Computed values

| Compound | Symmetry | System | Method | Remark | ΔEf [eV] |
|---|---|---|---|---|---|
| CoNiSi4 | R-3m | neutral Co-on-Si antisite (10-fold site), 24-atom cell, from the pure elements | DFT-LDA | doubtful: it includes the strain energy of another functional's geometry | 1.34 |
| titanium molybdenum nitride TiMoN2 | P3m1, trigonal | neutral N vacancy defect (Vac_{N}) (site 2 of 4), vs. pure elements, 32 atoms/cell | DFT (PBE) | - | 2.80 |